First-principles data

Compound & Space group & System & Theory & Remark & Result & measured \\
\hline
tetragonal Ge$_{2}$Hf$_{2}$NiPt & P$\bar{4}$m2 & neutral Ni-site vacancy, 24-atom simulation cell & GGA-PBE & - & calculated ε(lowest unoccupied) − ε(highest occupied) 0.000 eV & - \\
tetragonal AlGeNa(100) slab & P4/nmm & 4.2-Å-thick slab & MS2 & - & ionization potential (IP) 3.25 eV & - \\
orthorhombic CN$_{2}$NbTi$_{2}$(001) slab & Immm & 18.3-Å-thick slab & SevenNet-l3i5 (machine-learned potential) & - & surface energy γ 2.09 J m⁻² & - \\
orthorhombic GeSiW & Fmm2 & neutral Ge antisite on the Si site (next to 3 Ge, 2 Si and 5 W), 27-site supercell, all Δμ = 0 relative to the elemental phases & DFT-LDA & doubtful: it includes the strain energy of another functional's geometry & defect formation energy 0.54 eV & - \\
tetragonal Ca$_{2}$Pb$_{3}$SbSn$_{2}$ & P$\bar{4}$m2 & - & GGA-PBE & - & theoretical density 7.540 g/cm3; mean distance to the closest neighbouring atom 3.398 Å; length of lattice vector a 4.806 Å; cell length c 10.12 Å; mean interatomic distance between tin and its 12 nearest neighbouring atoms 3.459 Å; mean interatomic distance between antimony and its 12 nearest neighbouring atoms 3.467 Å & - \\
CaHfAs2 & R-3m & neutral O interstitial, under -0.5% of biaxial strain in the (0001) plane ({111} on the underlying cubic axes), 28-atom cell & GGA-PBEsol & - & D(E) averaged from about 0.4 eV below to about 0.4 eV above E$_{F}$ 0.195 states/eV per atom & - \\
TaNb2WO8 & Cmm2 & Sb substituting for Nb (site 2 of 2), 12.5% Sb & GGA-PBEsol & - & length of lattice vector a 6.826 Å; lattice parameter b 6.928 Å; cell length c 5.930 Å; average distance from the dopant site to its 6 nearest neighbors 2.257 Å; per-atom volume change ΔV/V$_{0}$ 1.452 % & - \\
rhombohedral Fe$_{4}$GeSi$_{3}$ & R3 & neutral Si antisite on the Fe site (next to 6 Fe, 1 Ge and 6 Si), 32-site supercell, all Δμ = 0 relative to the elemental phases & GGA-PBEsol & doubtful & defect formation energy 1.40 eV & - \\
HfSnO4 & Pmn21 & Pb substituting for Sn, 1 in 4 & GGA-PBEsol & doubtful: it includes the strain energy of another functional's geometry & substitutional energy 2.65 eV & - \\
RuIrNiSi6 & Imm2 & - & MACE-MPA-0 (machine-learned potential) & - & ΔE$_{f}$ -0.40 eV per atom & - \\
monoclinic Nb$_{2}$S$_{3}$Se$_{4}$TeW$_{2}$ & Cm & - & DFT-LDA & - & D(E) averaged from about 0.4 eV below to about 0.4 eV above E$_{F}$ 0.518 states/eV per atom; ΔH$_{mix}$ relative to W$_{4}$S$_{3}$Se$_{4}$Te (Cm) and Nb$_{4}$S$_{3}$Se$_{4}$Te (Cm) 0.826 meV per atom & - \\
orthorhombic Cs$_{2}$PdPt$_{2}$Se$_{4}$(110) slab & Fmmm & 11.4-Å-thick slab & rVV10 & doubtful: it includes the strain energy of another functional's geometry & surface energy γ 0.83 J m⁻² & - \\
SnSi3 & P1 & - & GGA-PBEsol & - & cell volume per atom 20.7 Å³/atom & - \\
orthorhombic CNNb$_{2}$(100) slab & Imm2 & 9.0-Å-thick slab & GGA-PBE & - & work function 3.97 eV & - \\
MoReS$_{7}$SeW$_{2}$ & - & nanosheet & r²SCAN & doubtful & work function 4.02 eV & - \\
rutile SnO2 & P42/mnm & - & HSE06@PBE & - & calculated band-gap energy 2.73 eV & band gap 3.6 eV (tetragonal) \\
trigonal Ca$_{2}$HN(10$\bar{1}$0) slab & P$\bar{3}$m1 & 15.0-Å-thick slab & vdW-DF-C09 & - & surface energy γ 1.15 J m⁻² & - \\
TiZrS2Se2 & P-3m1 & neutral Zr vacancy, 24-atom cell & rev-vdW-DF2 & - & D(E) averaged from about 0.4 eV below to about 0.4 eV above E$_{F}$ 0.516 states/eV per atom & - \\
tetragonal Co$_{4}$MnNi$_{3}$ & P$\bar{4}$m2 & neutral Ni-site vacancy (next to 8 Co, 2 Mn and 2 Ni), 32-atom simulation cell & GGA-PBEsol & - & D(E) averaged from about 0.4 eV below to about 0.4 eV above E$_{F}$ 1.260 states/eV per atom; spin polarisation in the vicinity of the Fermi level -29.28 %; total spin magnetic moment of the cell 43.29 Bohr magnetons; largest atomic spin magnetic moment 2.771 Bohr magnetons & - \\
rhombohedral AuInSeTe(11$\bar{2}$0) slab & R3m & 9.1-Å-thick slab & PBEsol+D3(BJ) & - & calculated band-gap energy 0.68 eV & - \\
monoclinic AlAs$_{3}$Ga$_{3}$N & Pm & - & PET-OMAD-S (machine-learned potential) & - & ΔE$_{f}$ -0.29 eV per atom & - \\
orthorhombic MoTi(100) slab & Cmmm & 11.1-Å-thick slab & optB86b-vdW & - & work function 3.89 eV & - \\
orthorhombic CdMgO$_{3}$Zn & Imm2 & - & MACE-MPA-0 (machine-learned potential) & - & bulk elastic modulus 105 GPa & - \\
zinc-blende GaN & F-43m & (110) surface, 11.1 Å film & HSE06@PBE & - & electron affinity 3.84 eV & GaN (wurtzite, P63mc): electron affinity 4.2 eV \\
zinc-blende AsGa & F$\bar{4}$3m & substitutional Fe impurity at the Ga site, site fraction 1/16 & SCAN & doubtful: it includes the strain energy of another functional's geometry & substitutional energy 1.50 eV & - \\
RbKRe4As4 & C2/m & (010) surface, 5.9 Å film & DFT-LDA & - & mean distance to the closest neighbouring atom 2.654 Å; extent of the slab's atomic coordinates along the surface normal 4.749 Å; shortest interatomic distance d$_{min}$ 2.439 Å & - \\
Hf2TiS3Se3 & Cm & sheet, 1 layer & r²SCAN+D3(BJ) & - & electron affinity 5.42 eV & - \\
cubic BP & - & neutral P-site vacancy, 32-atom simulation cell & PBE+D3(BJ) & - & largest atomic spin magnetic moment 0.094 Bohr magnetons & - \\
CdH2O2 & P-3m1 & neutral Cd vacancy, 30-atom cell, from the pure elements & SevenNet-0 (machine-learned potential) & doubtful: it includes the strain energy of another functional's geometry & defect formation energy 4.74 eV & - \\
orthorhombic GeSi$_{5}$(010) slab & Imm2 & film thickness: 11.6 Å, termination: H & r²SCAN & - & calculated direct band gap 1.159 eV & - \\
rhombohedral AgAl(11$\bar{2}$0) slab & R$\bar{3}$m & 8.9-Å-thick slab & GGA-PBE & - & work function 4.38 eV & - \\
orthorhombic AlGaSb$_{2}$(010) slab & Pmc2$_{1}$ & 15.0-Å-thick slab & GGA-PBE & - & ionization potential (IP) 4.46 eV & - \\